Calculated properties

According to r²SCAN, BaIrPd2Ga4 (R-3m) has an absorption of a small sphere in water (400 to 700 nm) of 22 μm²/μm³ and an absorption of a small sphere in water (700 to 1350 nm) of 5.8 μm²/μm³. At the r²SCAN level, HfVB4 (P6/mmm) shows a mean Bader charge (Hf) of 1.65 e, a mean Bader charge (V) of 1.33 e and a mean Bader charge (B) of -0.74 e. At the r2SCAN+U level, MgNi2O4 (I41/amd) shows an electrons per atom (filled shells, Ni 3d) of 8.0, a band centre from the valence band top (filled shells, Ni 3d) of -3.79 eV, an electrons per atom (filled shells, O 2p) of 5.1 and a band centre from the valence band top (filled shells, O 2p) of -3.70 eV. According to r²SCAN, MgCoIn (Pmmm) has a mean Bader basin volume (Mg) of 7.8 Å³, a mean Bader basin volume (Co) of 23.6 Å³ and a mean Bader basin volume (In) of 26.0 Å³. At the r²SCAN level, TiNbCo4 (F-43m) shows a net moment of 0.9 μB/atom. According to r²SCAN, MgIr4B3 (Pmmm) has a resistivity times mean free path along worst axis of 34.4 ×10⁻¹⁶ Ω m². According to r2SCAN+rVV10, B1 CaPo has a mean Bader charge (Ca) of 1.45 e and a mean Bader charge (Po) of -1.45 e. According to r²SCAN, RhPtIn (P63/mmc) has a reflectance (450 nm) of 52 %, a reflectance (550 nm) of 55 %, a reflectance (633 nm) of 60 % and a reflectance (650 nm) of 59 %. According to r2SCAN+rVV10, C14H8Cd3N10S6 (P-1) has a theoretical band gap of 2.8 eV. At the r2SCAN shifted to the HSE06 gap level, Li4Y3SbS8 (R-3m) shows a refractive index at long wavelengths of 2.54, an electronic permittivity of 6.44, a refractive index at 589 nm of 2.74, a birefringence at long wavelengths of 0.146, a birefringence at 589 nm of 0.203 and an onset of direct absorption at 1 per μm of 3.28 eV. According to r²SCAN, Sr2Au3ZnIn4 (P-4m2) has a permittivity at 633 nm (ε1) of -15 and a permittivity at 633 nm (ε2) of 20. At the r2SCAN+rVV10 level, NaPbMgCl6 (P-31c) shows a magnetisation of 0.051 T. According to r2SCAN + spin-orbit coupling, TlBa2InO5 (Ima2) has a r2SCAN gap with the coupling of 0.69 eV. According to r2SCAN+rVV10, wurtzite GaSb (P63mc) has a bulk over shear modulus of 1.60, a longitudinal sound speed of 4.27 km/s, a transverse sound speed of 2.49 km/s, a mean sound speed of 2.77 km/s, a Debye temperature of 270 K and a minimum lattice thermal conductivity of 0.55 W/(m K). When GaSb (F-43m) is measured, the longitudinal speed of sound is 4.26 km/s (298 K), the transverse speed of sound is 2.52 km/s and the Debye temperature is 266 K (referred to 0 K). According to r²SCAN, Ca5AgAu2 (I4/mcm) has an energy of formation of -0.6 eV/atom. At the r²SCAN level, MoZn (I4/mmm) shows a reflectance (450 nm) of 53 %, a reflectance (550 nm) of 55 %, a reflectance (633 nm) of 54 % and a reflectance (650 nm) of 55 %. At the r2SCAN+rVV10 level, C4H14Cl4N2Pd (P21/c) shows an energy of formation of -0.5 eV/atom. According to r²SCAN, YIn2Sn (I-4m2) has a colour CIELAB (L*) of 88, a colour CIELAB (a*) of -2, a colour CIELAB (b*) of 1 and a colour CIELAB (C*) of 2. According to r2SCAN+rVV10, Na3TaSeS3 (R3m) has a volume of 41 Å³/atom. According to r²SCAN, SrNi2Sn (Pmma) has a nearest neighbours (Ni–Ni) of 2.51 Å, a nearest neighbours (Ni–Sn) of 2.56 Å and a nearest neighbours (Sr–Ni) of 2.89 Å. According to r2SCAN+rVV10, FrPd2Cl8 (P2/m) has an absorption of a small sphere in water (400 to 700 nm) of 33 μm²/μm³ and an absorption of a small sphere in water (700 to 1350 nm) of 9.3 μm²/μm³. According to r²SCAN, Ca2MgRh4Ge3 (P-4m2) (remark: metallic, and in good metals electrons carry most of the heat) has a bulk over shear modulus of 2.92, a longitudinal sound speed of 5.04 km/s, a transverse sound speed of 2.44 km/s, a mean sound speed of 2.74 km/s, a Debye temperature of 312 K and a minimum lattice thermal conductivity of 0.80 W/(m K). At the r²SCAN level, Nd2RhSi3 (P6/mmm) shows a mean Bader charge (Nd) of 1.57 e, a mean Bader charge (Rh) of -1.37 e and a mean Bader charge (Si) of -0.59 e. According to r²SCAN, MgTiIrGa (F-43m) has a shear modulus of 63.3 GPa, a Young's modulus of 168 GPa, a Poisson ratio of 0.33, a density of 9.30 g/cm³, a hydrostatic bulk modulus of 162 GPa and a universal anisotropy index of 3.5. According to r²SCAN, FeGaGe (Fddd) has a mean Bader basin volume (Fe) of 11.9 Å³, a mean Bader basin volume (Ga) of 14.6 Å³ and a mean Bader basin volume (Ge) of 16.5 Å³. At the r2SCAN+U level, Na2LiMnCl6 (P1) shows a volume of 23 Å³/atom. According to r²SCAN, Sr2CoZnN (P4/mmm) has a states at the Fermi level of 0.42 per eV per atom. At the r2SCAN+rVV10 shifted to the HSE06 gap level, Tl2SnCl6 (Fm-3m) shows an onset of direct absorption at 10 per μm of 4.92 eV, a direct absorption at 589 nm of 0.00 per μm and an efficiency of an ideal solar cell 0.5 μm thick by direct absorption of 0.0 %. At the r2SCAN+U+rVV10 level, Cs2VBr4F2 (C2/m) shows a hole mass (along b) of 1.0 m_e, a hole mass (at 5° from the normal to the bc plane) of 4.0 m_e and a hole mass (at 5° from c) of 12 m_e. According to r2SCAN+rVV10, CIPS (CuInP2S6) (Cc) has a mean Bader charge (Cu) of 0.56 e, a mean Bader charge (In) of 1.41 e, a mean Bader charge (P) of 1.25 e and a mean Bader charge (S) of -0.75 e. According to r²SCAN, ordered Zr0.5Ti1.5Co (Cmcm) has a shear modulus of 34.5 GPa, a Young's modulus of 95.6 GPa, a Poisson ratio of 0.39, a density of 6.24 g/cm³, a hydrostatic bulk modulus of 141 GPa and a universal anisotropy index of 4.1. At the r²SCAN level, EuCuSb (P63/mmc) shows an elastic constant (C11) of 130 GPa, an elastic constant (C12) of 38.0 GPa, an elastic constant (C13) of 33.2 GPa, an elastic constant (C33) of 65.1 GPa and an elastic constant (C44) of 36.8 GPa.